Simulation summary

At the DD-r2SCAN level, interstitial F next to interstitial H in monoclinic HfO2 (space group P21/c) (net spin 1 μB at charge -1 and 0 μB at charge -2, in a metastable form at charge -2) (remark: one charge is never the lowest (negative U); the pair isn't bound at some charges; such barriers missed their lab check, and real ones can be far lower) shows a classical thermal barrier for electron capture from the 1D configuration-coordinate model, starting charge state -1 of 0.08 eV and a Marcus electron-capture barrier, q = -1 of 0.08 eV. At the DD-r2SCAN level, Mg on Si's site in α-quartz SiO2 (space group P3221) (net spin 1 μB at charge +1 and 0 μB at charge 0) (remark: it has rearranged away from the named sites; the same atoms are lower as another defect; from an extrapolated curve; such barriers missed their lab check, and real ones can be far lower) shows a classical thermal barrier for hole capture from the 1D configuration-coordinate model, starting charge state 0 of 0.34 eV. According to r2SCAN meta-GGA, an iridium interstitial in hexagonal GaN (spin-polarized, total moment 1 μB at charge state 0 and 0 μB at charge state -1) (remark: from an extrapolated curve; such barriers missed their lab check, and real ones can be far lower) has a classical thermal barrier for hole capture from the 1D configuration-coordinate model, starting charge state -1 of 1.21 eV. At the DD-r2SCAN level, Rh on Ga's site in InGaZnO4 (space group P2/m) (with its cations ordered, net spin 0 μB at charge +2 and 1 μB at charge +1) (remark: a lower electronic state was found; from an extrapolated curve; such barriers missed their lab check, and real ones can be far lower) shows a classical thermal barrier for electron capture from the 1D configuration-coordinate model, starting charge state +2 of 0.60 eV. At the DD-r2SCAN level, a rhodium atom occupying a silicon lattice site in β-Si3N4 (total magnetic moment 3 μB for q = -2 and 2 μB for q = -3, metastable configuration at q = -3) (remark: one charge is never the lowest (negative U); from an extrapolated curve; such barriers missed their lab check, and real ones can be far lower) shows a classical thermal barrier for electron capture from the 1D configuration-coordinate model, starting charge state -2 of 0.16 eV. At the HSE06 hybrid DFT level, Co on Si's site in diamond cubic Si (space group Fd-3m) (net spin 2 μB at charge -1 and 3 μB at charge -2) (remark: such barriers missed their lab check, and real ones can be far lower) shows a classical thermal barrier for electron capture from the 1D configuration-coordinate model, starting charge state -1 of 0.02 eV, a Marcus electron-capture barrier, q = -1 of 0.02 eV and a hole capture barrier from Marcus theory (initial charge state -2) of 1.35 eV. According to HISS, a nitrogen interstitial in beta-Ga2O3 (space group C2/m, monoclinic) (total magnetic moment 2 μB for q = +1 and 1 μB for q = 0, metastable configuration at q = +1) (remark: the host also self-traps holes; such barriers missed their lab check, and real ones can be far lower) has a classical thermal barrier for hole capture from the 1D configuration-coordinate model, starting charge state 0 of 0.31 eV and a hole capture barrier from Marcus theory (initial charge state 0) of 0.19 eV. At the r2SCAN meta-GGA level, a rhenium atom occupying a silicon lattice site in zincblende Si0.5Ge0.5 (ordered compound, not a random alloy, M_tot(q = +1) = 2 μB, M_tot(q = 0) = 1 μB) (remark: one charge would lose its carrier to a band; such barriers missed their lab check, and real ones can be far lower) shows a classical thermal barrier for hole capture from the 1D configuration-coordinate model, starting charge state 0 of 0.11 eV and a hole capture barrier from Marcus theory (initial charge state 0) of 0.11 eV. At the r2SCAN meta-GGA level, a boron interstitial in 4H-SiC (total magnetic moment 0 μB for q = +1 and 1 μB for q = 0, metastable configuration at q = +1) (remark: one charge is never the lowest (negative U); such barriers missed their lab check, and real ones can be far lower) shows a classical thermal barrier for electron capture from the 1D configuration-coordinate model, starting charge state +1 of 0.36 eV, a Marcus electron-capture barrier, q = +1 of 0.13 eV, a classical thermal barrier for hole capture from the 1D configuration-coordinate model, starting charge state 0 of 0.58 eV and a hole capture barrier from Marcus theory (initial charge state 0) of 0.77 eV. At the r2SCAN meta-GGA level, interstitial H in α-Al2O3 (space group R-3c) (net spin 1 μB at charge 0 and 0 μB at charge -1) (remark: one charge is never the lowest (negative U); from an extrapolated curve; such barriers missed their lab check, and real ones can be far lower) shows a classical thermal barrier for hole capture from the 1D configuration-coordinate model, starting charge state -1 of 0.48 eV.